Calculated properties

Crystal, Space group, Functional, Remark, Reciprocal of the direction-averaged inverse hole effective mass [m_e], Hill shear modulus [GPa], Polycrystalline Young's modulus (Hill) [GPa], Elastic stiffness coefficient c11 [GPa], Elastic stiffness coefficient c12 [GPa]
AgIrS2, P-3m1, LDA, doubtful: it relaxed to a cell whose proportions differ from the given one's by over 8%, 1.427, 15.85, 45.73, 201.3, 102.7